r2SCAN shifted to the HSE06 gap predicts that Li₂SrGeO₂S₂ (C2) has a long-wavelength refractive index of 1.95, an optical dielectric constant of 3.79, an optical constant n at 589 nm of 2.00, a Δn(λ → ∞) of 0.159, a birefringence at 589 nm of 0.183 and an Abbe no. of 26.